LaRu4P12 in Im-3 was studied in r2SCAN (remark: without LO-TO splitting), where its top optical phonon equals 430 cm-1.
BaMn2V2O8 in R-3 was studied in r2SCAN+U (remark: without LO-TO splitting), where its top optical phonon equals 948 cm-1.
Within r2SCAN, Bi₄O₃(BO₃)₂ in P2₁/c (remark: without LO-TO splitting) is found to have a top optical phonon of 1326 cm-1.
Sr7Nb6O21 in R-3 was studied in r2SCAN (remark: has imaginary modes; without LO-TO splitting), where its top optical phonon equals 832 cm-1.
Within r2SCAN+rVV10, Ag2GaAlSe4 in I-4 (remark: without LO-TO splitting) is found to have a top optical phonon of 354 cm-1.
CsTa3O6(SeO3)2 in P-3m1 was studied in r2SCAN (remark: has imaginary modes; without LO-TO splitting), where its top optical phonon equals 1038 cm-1.
Within r2SCAN+rVV10, La₃MnGaSe₇ in P6₃ (remark: without LO-TO splitting) is found to have a top optical phonon of 269 cm-1.
Within r2SCAN, Bi₂MgSnO₆ in R3 (remark: without LO-TO splitting) is found to have a top optical phonon of 656 cm-1.
Within r2SCAN+rVV10, ordered Cd₀.₇₅Zn₀.₂₅Te in I4̄2m (remark: without LO-TO splitting) is found to have a top optical phonon of 175 cm-1.
lithium calcium silicate in I4̄2m was studied in r2SCAN (remark: without LO-TO splitting), where its top optical phonon equals 889 cm-1.
Sr₃Al₂HfO₈ in P3̄m1 was studied in r2SCAN (remark: has imaginary modes; without LO-TO splitting), where its top optical phonon equals 920 cm-1.
NaH₂PO₄·H₂O in Pna2₁ was studied in r2SCAN (remark: without LO-TO splitting), where its top optical phonon equals 3638 cm-1.
Within r2SCAN, Sc₂GeSe in R3̄m (remark: without LO-TO splitting) is found to have a top optical phonon of 261 cm-1.
Within r2SCAN, IrAsS in Pca2₁ (remark: without LO-TO splitting) is found to have a top optical phonon of 397 cm-1.
Within r2SCAN+U, Rb2Co(SO4)2·6H2O in P21/c (remark: without LO-TO splitting) is found to have a top optical phonon of 3483 cm-1.
Within r2SCAN, SrYAgS₃ in C2/m (remark: without LO-TO splitting) is found to have a top optical phonon of 295 cm-1.